crystal  symmetry  system  method  energy difference ΔE with respect to the unstrained lattice [meV per atom]  half-trace of the in-plane stress tensor (compression negative) [GPa]
tetragonal barium metatitanate  P4mm  under biaxial strain of +2% in the (001) plane, other dimensions fixed  PET-OMat-S (machine-learned potential)  11.36  6.379